Simulation summary

Calculations on RuH2(PF3)4 adsorbed on Al-terminated RuAl(100) precovered with 1.9 CH3CH(CH2)CH3 per nm² (1.61 nm² cell) with rev-vdW-DF2 (remark: an adsorbed state may be short-lived) yield a r_max(Ru–P), adsorbate-internal bonds of 2.26 Å, a r_max(F–P), adsorbate-internal bonds of 1.58 Å and a r_max(Ru–H), adsorbate-internal bonds of 1.70 Å.